Task: estimate the PBEsol result for GeO12Si3Zr2 (P2) (remark: doubtful: the cell and its end members may not have kept one structure).
Answer: energy of mixing from GeSiO4 and ZrSiO4 in the P2 structure -30.06 meV/atom